MACE-MPA-0 (machine-learned potential) predicts that double perovskite NaLa2TaO6 has a formation energy of -3.26 eV per atom.

r²SCAN+rVV10 gives Sr3MgNb2O9 [P-3m1] a formation energy of -3.27 eV per atom.